Computed values

Within DFT (PBEsol), GaRhRuZr [#216] (remark: doubtful) is found to have a phonon-limited resistivity at 300 K of 14.9 μΩ cm.
Cu$_{3}$Sn [#139] (in the Cu$_{3}$Ge lattice) was studied in DFT (PBEsol), where its phonon-limited resistivity at 300 K equals 3.3 μΩ cm. Measurements on unstrained Cu3Sn (phase not stated) find a resistivity of 8.93 μΩ cm (298 K).
Within DFT (PBEsol), MoTiV$_{2}$ [#225] (remark: doubtful) is found to have a phonon-limited resistivity at 300 K of 30.3 μΩ cm.
AsIn$_{3}$P$_{2}$ [#164] was studied in r2SCAN meta-GGA, where its phonon-limited resistivity at 300 K equals 44.8 μΩ cm.
Within DFT (PBEsol), ordered Zr$_{0.5}$Ti$_{0.5}$GeSb [#99] is found to have a phonon-limited resistivity at 300 K of 22.2 μΩ cm.
Mo$_{2}$TaZr [#225] was studied in r2SCAN meta-GGA, where its phonon-limited resistivity at 300 K equals 13.2 μΩ cm.
Within r2SCAN meta-GGA, hcp metallic rhodium (at a pressure of 8 GPa) is found to have a phonon-limited resistivity at 300 K of 8.1 μΩ cm. In the lab, Rh (fcc, Fm-3m) at ambient pressure shows a resistivity of 4.51 μΩ cm (293 K).
Within r2SCAN meta-GGA, ScTi2PdN [I4/mcm] (remark: doubtful) is found to have a phonon-limited resistivity at 300 K of 64.1 μΩ cm.